| formula | case | functional | Bader charge of Cs [e] | Hirshfeld moment of Cs [μB] | net spin moment [μB] | shortest Cs-Se distance [Å] | shortest Cs-Mo distance [Å] |
|---|---|---|---|---|---|---|---|
| one Cs atom on free-standing monolayer 1H-MoSe2 with a vacancy of one Mo and three of its Se neighbours (cut from the upper face) | where it lands from below | r²SCAN+rVV10 | 0.85 | 0.03 | 1 | 3.68 | 3.99 |